crystal  case  functional  remark  d_min(N–F) [Å]  mean bond-vector change far from the dopant atoms [Å]
free-standing (101) slab of tetragonal (P42/nmc) ZrO2 with 6 cation layers  indexed on a 3.6 × 3.6 × 5.2 Å cell, bare, doped with 1 N for O and 1 F for O per 45 Å² cell, dopants in the middle layers  r2SCAN+rVV10  not checked against measurements  4.32  0.07